{"compound": "monoclinic CuAgGaAlTe4", "space_group": "No. 5", "method": "GAM", "remark": "doubtful: it includes the strain energy of another functional's geometry", "E_mix (ref. Cu2GaAlTe4 and Ag2GaAlTe4, both I-42m) [meV/atom]": 3.860}